GaN(0001), with NH2 on three in four of the top Ga atoms and NH3 on the rest, after adsorbing 1.9 HF per nm², 1.05 nm² cell | r2SCAN+rVV10 (remark: from a provisional projection; the polar slab has an unscreened field) | ⟨ICOHP⟩ of intact Ga–N back bonds, before modification, surface Ga sites taking up 1 added F: -5.64 eV | post-modification mean ICOHP of surviving back bonds to N at surface Ga bonded to 1 added F: -5.97 eV
W(110)/m-HfO2(010)/W(110) stack with 5.6 extra O atoms per nm², La on Hf's site (2.7 Å into the monoclinic HfO2(010) from the electrode's outer plane; nearest its centre are La at 0.0 Å, O at 2.2 Å and O at 2.4 Å) in a stack | PBEsol on r2SCAN geometries (remark: atoms' shifts narrowly missed their lab check; one small model of the interface; includes a wider rearrangement of the stack; atoms move off their sites) | initial-state O 1s binding energy shift due to the defect, for a single atom 2.2 Å from the defect centre: -0.24 eV | defect-induced ΔE_B(O 1s) (initial state, one atom 2.4 Å from the defect center, lower of 2 distinct values there): -0.29 eV | change in O 1s binding energy on introducing the defect (initial-state model, single atom, higher in value of 2 kinds of site 2.4 Å from the defect centre): -0.22 eV | initial-state O 1s binding energy shift due to the defect, for a single atom 2.5 Å from the defect centre: -0.13 eV | initial-state O 1s binding energy shift due to the defect, for a single atom 2.6 Å from the defect centre: 0.09 eV | initial-state O 1s binding energy shift due to the defect, for a single atom 2.8 Å from the defect centre: -0.63 eV
(101) surface of α-cristobalite SiO2 with a single-silanol density of 4.9 nm⁻², etch step (*CH2)SiF3 + HCl(g) → *CH3 + SiClF3(g) (HCl breaking the last Si-C back bond), simulation box with 1.63 nm² in-plane area | r2SCAN+rVV10 | Si-Cl distance at the transition state (a bond that the reaction forms): 2.41 Å | C-H distance at the transition state (a bond that the reaction forms): 1.22 Å | scissile Cl–H bond length in the transition structure: 1.79 angstrom | scissile Si–C bond length in the transition structure: 2.03 angstrom | TS imag. freq. (lower limit): 301 cm-1
monoclinic HfO2 (P21/c), W on Hf's site next to a vacancy of O, charge -2, spin 1, on the O site with 3 Hf at a mean 2.08 Å, about C1 symmetry, nucleus: Hf with 7 O at 2.04 to 2.25 Å, 3.83 Å from the atom with the most spin | r2SCAN on HSE06 geometries (remark: the ground state is unsure) | integrated spin magnetization in the atom's Voronoi volume: 0.006 electrons
Ir(111), with a quarter layer of O in fcc hollows (2×2), band of the wag of CH2 bonded to two C (2 modes per cell) at the reacting site after the step Ru(EtCp)2 → C14H17Ru* + H* (Ru(EtCp)2 dissociates at a C-H bond of an ethyl's CH3), 1.0 nm² cell | rev-vdW-DF2 (remark: not checked against measurements; the product may have lower forms) | infrared intensity per cell for polarization perpendicular to the surface: 0.4 km/mol
amorphous In-Ga-Zn oxide (In:Ga:Zn = 1:3:2), O atom (bonded to 1 In, 1 Ga and 2 Zn; 2.91 Å from the defect) at an O vacancy (charge +2; the missing O was bonded to 1 In, 2 Ga and 1 Zn; nearest metals In at 2.1 Å, Zn at 2.3 Å, Ga at 2.4 Å, Ga at 2.4 Å and In at 2.8 Å) | r²SCAN (remark: not checked against measurements; a learned potential made the glass; without the cell's charged background, about 0.2 eV higher per unit of positive charge; with the core hole its sign may differ) | initial-state chemical shift of the O 1s binding energy from its mean in the defect-free film: 0.32 eV | initial-state O 1s core-level binding energy shift relative to the same atom in the defect-free structure: 0.39 eV
the reaction CH3CH(CH3)OH* → CH3CH(CH3)O* + H* on Co(0001) | rev-vdW-DF2 | O-H separation at the saddle point for the dissociating bond: 1.26 angstrom | imaginary frequency of the transition state (magnitude, rigid slab): 1202 cm-1 | net Bader charge of the adsorbate at the transition state: -0.32 e | ZPVE correction to the forward barrier height: -0.19 eV
H-covered diamond(001)-2×1, neutral As atom on C's site, slab model with a 1.01 nm² lateral cell | r2SCAN+rVV10 (remark: a carrier lies partly on the slab's underside; includes a rearrangement of the surface) | top-layer As Bader charge: 0.89 e | net Bader charge on the As atom in the second atomic layer: 0.89 e | Bader charge of the As atom (in the top atomic layer, without that site's H): 0.77 e
the reaction cyclo[CH2CH2CHCHCH]* → CpH* + H* on Si/Ti-terminated Ti5Si3(0001) | r2SCAN+rVV10//rev-vdW-DF2 (remark: not checked against measurements; run without spin, with rev-vdW-DF2's change with spin added; the program warned about an electronic state) | energy change of the surface reaction, each species adsorbed on its own: -0.92 eV
the reaction Ru(chd)(CO)3* → Ru(CO)3* + chd* on Ru(10-15) precovered with 5.9 CO per nm², 1.69 nm² cell, chd: 1,3-cyclohexadiene | harmonic transition-state theory on rev-vdW-DF2 (remark: this method missed its lab check on clean surfaces' barriers; the barrier may be far too high, as the path may not begin at the reactant's lowest pose; any barrier to entering the layer is left out; may be too fast, as any rise to the separated fragments isn't counted; DFT didn't follow the whole path) | log10 of the probability of reaction per impinging gas molecule at 300 °C, provided the layer does not block it: 0.0
amorphous phase of In-Ga-Zn-O with 3:1:1 cation stoichiometry, O atom (bonded to 2 In, 1 Ga and 1 Zn at 1.90 to 2.30 Å), defect-free, melt-quenched sample 5 | LAK on r2SCAN geometries (remark: such values missed their lab check; a learned potential made the glass; the sign means little, as η is near 1) | NQCC C_Q for ¹⁷O: -2.24 MHz
CH3-terminated Si(111), one impact of a neutral 50 eV Ar atom, θ = 0°, aim point 0.1 Å from the topmost Si atom, impact parameters 0.96 Å to H at 2.3 Å above the top and 0.99 Å to H at 2.3 Å above the top, T = 0 K, depth positive below the host's topmost atom and negative above | r2SCAN molecular dynamics (remark: one trajectory, not a mean) | shortest projectile–atom distance in the 0.8 fs snapshot: 3.17 angstrom | shortest projectile–atom distance in the 5 fs snapshot: 2.56 angstrom | shortest projectile–atom distance in the 9.2 fs snapshot: 2.00 angstrom | shortest projectile–atom distance in the 13.7 fs snapshot: 1.60 angstrom | shortest projectile–atom distance in the 14.7 fs snapshot: 1.52 angstrom | shortest projectile–atom distance in the 19.7 fs snapshot: 1.38 angstrom